Crystal & Symmetry & Case & Theory & Mean atomic volume [Å³/atom] \\
\hline
monoclinic Ga5N2P2As & C2, monoclinic & Imm2 order & PET-OMat-S+D3(BJ) (machine-learned potential) & 17 \\